At the PBEsol level, the Si(001) slab with 1 fewer Si and an additional 1 C, 1 O and 2 H (config. 448725) shows an energy relative to the initial configuration of -4.00 eV.